{"compound": "Hf2NbGa", "space_group": "P4/mmm", "system": "(110)-oriented surface, 9.7 Å film", "method": "HISS", "remark": "doubtful: it includes the strain energy of another functional's geometry", "surface energy γ [J m-2]": 2.1}
{"compound": "MgPb2SSe2", "space_group": "P3m1", "system": "(11-20)-oriented surface, 6.1 Å film", "method": "PET-OMat-S (machine-learned potential)", "surface energy γ [J m-2]": 0.4}
{"compound": "RuIr2Co", "space_group": "P4/mmm", "system": "(110)-oriented surface, 3.8 Å film", "method": "HSE06", "remark": "doubtful: it includes the strain energy of another functional's geometry", "surface energy γ [J m-2]": 2.9}
{"compound": "In4GaP4As", "space_group": "I-4m2", "system": "(100)-oriented surface, 4.1 Å film", "method": "HSE06", "remark": "doubtful: it includes the strain energy of another functional's geometry", "surface energy γ [J m-2]": 0.5}
{"compound": "Ti2RuAu", "space_group": "P4/mmm", "system": "(110)-oriented surface, 10.7 Å film", "method": "HSE06", "remark": "doubtful: it includes the strain energy of another functional's geometry", "surface energy γ [J m-2]": 1.8}
{"compound": "PbN3Br", "space_group": "Pnma", "system": "(010) surface, 6.3 Å film", "method": "r²SCAN+rVV10", "surface energy γ [J m-2]": 0.4}
{"compound": "Hf2CrN3", "space_group": "I4/mmm", "system": "(001) surface, 6.6 Å film", "method": "r²SCAN+rVV10", "remark": "doubtful: it includes the strain energy of another functional's geometry", "surface energy γ [J m-2]": 1.5}
{"compound": "LaAg3In2", "space_group": "P63/mmc", "system": "(10-10)-oriented surface, 12.4 Å film", "method": "HSE06", "remark": "doubtful: it includes the strain energy of another functional's geometry", "surface energy γ [J m-2]": 0.9}
{"compound": "hexagonal Gd2O2S", "system": "(11-20)-oriented surface, 5.7 Å film", "method": "PBEsol", "surface energy γ [J m-2]": 1.2}
{"compound": "Ru2RhNi2Al5", "space_group": "P4mm", "system": "(110)-oriented surface, 4.2 Å film", "method": "r2SCAN", "surface energy γ [J m-2]": 2.2}
{"compound": "Au3In2Bi", "space_group": "Cmcm", "system": "(010) surface, 3.8 Å film", "method": "r2SCAN", "remark": "doubtful: it includes the strain energy of another functional's geometry", "surface energy γ [J m-2]": 0.6}
{"compound": "AlBiO4", "space_group": "Cmmm", "system": "(100)-oriented surface, 13.0 Å film", "method": "MACE-MPA-0 (machine-learned potential)", "surface energy γ [J m-2]": 1.0}
{"compound": "CaCuAs", "space_group": "P-6m2", "system": "(11-20)-oriented surface, 8.1 Å film", "method": "r2SCAN", "surface energy γ [J m-2]": 1.1}
{"compound": "SrWO4", "space_group": "P2/c", "system": "(010)-oriented surface, 11.6 Å film", "method": "HISS", "remark": "doubtful: it includes the strain energy of another functional's geometry", "surface energy γ [J m-2]": 0.5}
{"compound": "Pd3CuGa2", "space_group": "P4/mmm", "system": "(110)-oriented surface, 6.6 Å film", "method": "PBEsol", "surface energy γ [J m-2]": 1.1}
{"compound": "TiTa2Te4", "space_group": "C2/m", "system": "(110)-oriented surface, 10.4 Å film", "method": "PBEsol", "surface energy γ [J m-2]": 0.8}
{"compound": "Al2BPAs2", "space_group": "P3m1", "system": "(11-20)-oriented surface, 3.7 Å film", "method": "r2SCAN", "surface energy γ [J m-2]": 0.4}
{"compound": "AgCrTe2", "space_group": "R-3m", "system": "(10-10)-oriented surface, 5.7 Å film", "method": "WC", "remark": "doubtful: it includes the strain energy of another functional's geometry", "surface energy γ [J m-2]": 0.5}
{"compound": "WPd2", "space_group": "Immm", "system": "(100)-oriented surface, 4.1 Å film", "method": "EAM (force field)", "surface energy γ [J m-2]": 2.1}
{"compound": "HgGe2S2", "space_group": "R-3m", "system": "(11-20) surface, 7.1 Å film", "method": "PBEsol", "surface energy γ [J m-2]": 0.3}
{"compound": "MnFe2CoNi2", "space_group": "P4mm", "system": "(110)-oriented surface, 3.5 Å film", "method": "HSE06", "remark": "doubtful: it includes the strain energy of another functional's geometry", "surface energy γ [J m-2]": 1.4}
{"compound": "Ti3FeRh2", "space_group": "P4/mmm", "system": "(101)-oriented surface, 11.2 Å film", "method": "HISS", "remark": "doubtful: it includes the strain energy of another functional's geometry", "surface energy γ [J m-2]": 2.8}
{"compound": "BaGeP2", "space_group": "I-42d", "system": "(110)-oriented surface, 20.3 Å film", "method": "HSE06", "surface energy γ [J m-2]": 0.5}
{"compound": "Y3PSb2", "space_group": "I4/mmm", "system": "(100) surface, 8.4 Å film", "method": "HSE06", "remark": "doubtful: it includes the strain energy of another functional's geometry", "surface energy γ [J m-2]": 1.1}